First-principles data

orthorhombic ordered WGe$_{0.5}$Si$_{1.5}$ (010) (Amm2, #38), 9.1 Å thick by LDA → work function 4.64 eV
cubic MnTe$_2$ (001) (Pa$\bar{3}$, #205), 12.8 Å thick by PBE → work function 4.66 eV
tetragonal Fe$_2$VTi (110) (P4/mmm, #123), 4.1 Å thick by PBEsol → work function 4.44 eV
CoAl, (001) film, about 12 Å thick (on the ordered crystal's own axes) by PBEsol → work function 4.45 eV
orthorhombic ordered W$_{0.2}$Mo$_{0.8}$ (010) (Fmmm, #69), 4.4 Å thick by PBEsol → work function 4.51 eV
tetragonal LaSbTe (100) (P4/nmm, #129), 10.9 Å thick by PBE → work function 4.28 eV
trigonal V$_2$ZrCN$_2$ (11$\bar{2}$0) (P3m1, #156), 4.5 Å thick by PW91 → work function 3.36 eV
hexagonal TaGe$_2$ (0001) (P6$_2$22, #180), 11.2 Å thick by r2SCAN+rVV10 → work function 4.44 eV
tetragonal V$_2$CN (110) (P4/mmm, #123), 8.3 Å thick by r2SCAN → work function 3.96 eV
Te, slab model of the (0001) surface, thickness ~14 Å, Se replacing the outermost Te atoms by HSE06 (remark: doubtful: this k-mesh is coarse for a metal) → work function 5.46 eV
monoclinic PtRuGeSi (001) (P2$_1$, #4), 4.9 Å thick by PBE → work function 4.49 eV
rhombohedral TaTiCN (11$\bar{2}$0) (R3m, #160), 6.1 Å thick by PBEsol → work function 3.90 eV
ordered Bi$_2$S$_{1.5}$Te$_{1.5}$, point defect P$_\text{S}$ (3-fold site) in a sheet, substitution level 1/6 by r2SCAN (remark: doubtful) → work function 5.91 eV
hexagonal Cd$_3$Th (0001) (P6$_3$/mmc, #194), 4.9 Å thick by r2SCAN+SOC → work function 3.92 eV
1T-NbS$_2$ (P$\bar{3}$m1, #164), two-dimensional (2D) nanosheet, number of layers: 3 by PBE+D3(BJ) → work function 5.39 eV
monoclinic AgAu$_3$Pd$_2$ (100) (C2/m, #12), 4.6 Å thick by LDA → work function 5.79 eV